[MGGAC] ScCu4P2 in R-3m: DOS near EF (about ±0.2 eV) = 0.160 states/eV per atom
[HISS] ZrP2O6F2, neutral vacancy on the F sublattice (V(F)) in a sheet, 33 atoms per supercell (remark: doubtful): E_vac − E_VBM = 7.90 eV
[r2SCAN meta-GGA] tetragonal Mg4PbP2As2 in P4/mmm, #123: unit-cell parameter a = 4.392 angstrom, unit-cell parameter c = 11.47 angstrom
[r2SCAN meta-GGA] rhombohedral Nb2Cr3Al in R-3m, #166: DOS near EF (about ±0.4 eV) = 0.591 states/eV per atom
[DFT (PBEsol)] cubic Pt3Al in Pm-3m, #221: DOS near EF (about ±0.2 eV) = 0.656 states/eV per atom, average Fermi velocity = 3.867 10⁵ m/s
[DFT (PBEsol)] cubic VWMoMn in F-43m, #216, Ti substituting for vanadium (Ti(V)), substitution level 1/8 (remark: doubtful): net spin magnetisation per cell = 0.333 μB, highest spin moment of any atom = 0.076 μB
[r2SCAN meta-GGA] InP (indium phosphide), As substituting for In (As(In)), substitution level 1/16: theoretical largest energy gap near the Fermi level = 0.725 eV, theoretical energy gap between occupied and unoccupied states = 0.725 eV [measured: undoped InP (F-43m): band gap = 1.34 eV (298 K)]
[DFT (PBEsol)] monoclinic Ge4C in C2/m, #12: minimum distance between any two atoms = 1.996 angstrom
[r2SCAN+rVV10] MgMn2O8 in P-3m1, sheet, 3 layers (remark: doubtful): electron band mass = 3.72 m₀
[PBEsol+DMFT] rhombohedral NiCu in R-3m, #166, (10-11) facet, film 4.3 angstroms in thickness: largest long-lived d-shell local moment in the paramagnetic state = 0.443 μB, largest instantaneous d-shell moment m_inst = 1.028 μB, QP mass enhancement = 3.062
[HISS] monoclinic Y4N2S2Se in C2/m, #12, (010) facet, film 5.7 angstroms in thickness: E_vac − E_VBM = 4.84 eV
[DFT (PBEsol)] Ba2Pt8As in Cm, La substituting for Ba, 1 in 6: DOS near EF (about ±0.4 eV) = 0.505 states/eV per atom
[HSE06 hybrid DFT] cubic Cs3IrH6 in Fm-3m, #225, (110) facet, film 9.5 angstroms in thickness: electron affinity χ = 1.47 eV
[MACE-MPA-0 (machine-learned potential)] rhombohedral Sc2Pd2Sn in R-3m, #166, (0001) facet, film 9.8 angstroms in thickness: E_surf = 1.08 J m-2
[optB88-vdW] rhombohedral Ti2AlN in R3m, #160, neutral Al self-interstitial (Al(i)), 28-site supercell, all Δμ = 0 relative to the elemental phases (remark: doubtful: it includes the strain energy of another functional's geometry): energy of formation = 1.64 eV
[optB88-vdW] tetragonal SrMgZnGa2 in I-4m2, #119, (100) facet, film 4.4 angstroms in thickness: work function φ = 2.55 eV
[HSE06 hybrid DFT] monoclinic Ag7Cu2 in C2/m, #12, neutral antisite Cu on the Ag sublattice (Cu(Ag)) (site 2 of 4), Cu-rich limit, 27-atom supercell (remark: doubtful: it includes the strain energy of another functional's geometry): energy of formation = 0.15 eV
[vdW-DF3-opt1] trigonal K2CuIrH6 in P-3m1, #164, (11-20) facet, film 8.4 angstroms in thickness (remark: doubtful: it includes the strain energy of another functional's geometry): E_surf = 0.44 J m-2
[r2SCAN meta-GGA] monoclinic KLiTiCrSe4 in P2/m, #10: net spin moment = 0.50 μB per atom
[r2SCAN+SOC] Au9Ag2Sn in P4/mmm, neutral Ag-on-Au antisite (site 3 of 4), 24-atom cell, from the pure elements: energy of formation = -0.10 eV
[DFT-LDA] monoclinic Ba2MgAl2As4 in C2/m, #12, (010) facet, film 8.1 angstroms in thickness (remark: doubtful: it includes the strain energy of another functional's geometry): E_surf = 0.94 J m-2
[r2SCAN meta-GGA] cubic Sc2RuNi in Fm-3m, #225, (110) facet, film 8.9 angstroms in thickness: E_surf = 1.87 J m-2
[HSE06 hybrid DFT] Pd2AsTe in P-6m2, (11-20) surface, 9.9 Å film (remark: doubtful): DOS near EF (about ±0.2 eV) = 0.354 states/eV per atom
[DFT (PBEsol)] Fe2Co3Ni2, (100) film, about 8 Å thick (on the ordered crystal's own axes): work function φ = 4.31 eV
[r2SCAN meta-GGA] triclinic PtAu3Ag4 in P-1, #2, neutral vacancy on the Pt sublattice (V(Pt)), 32 atoms per supercell: average outward breathing displacement of the defect's nearest neighbours = -0.031 angstrom, maximum host-atom displacement = 0.069 angstrom
[r2SCAN meta-GGA] hexagonal CaPt2In in P6_3/mmc, #194, (10-10) facet, film 3.9 angstroms in thickness: nearest-neighbor distance averaged over all atoms = 2.653 angstrom, extent of the slab's atomic coordinates along the surface normal = 2.899 angstrom, minimum distance between any two atoms = 2.585 angstrom
[v2-sregTM] hexagonal La3NiAl3Ge2 in P-62m, #189: DOS near EF (about ±0.4 eV) = 0.505 states/eV per atom
[HSE06 hybrid DFT] monoclinic In3P2As in C2, #5, (100) facet, film 12.6 angstroms in thickness: theoretical bandgap = 1.59 eV
[DFT (PBEsol)] V4CoNi4 in I4/mmm: V/N = 11.3 Å³ per atom
[HISS] tetragonal YRuSi in P4/nmm, #129, (100) facet, film 18.7 angstroms in thickness: DOS near EF (about ±0.2 eV) = 0.521 states/eV per atom
[SOGGA] monoclinic KNaTl2O2 in Cm, #8, (010) facet, film 7.1 angstroms in thickness: E_vac − E_VBM = 3.74 eV
[DFT (PBEsol)] orthorhombic Cd5S3Se2 in Immm, #71: heat of formation = -0.52 eV per atom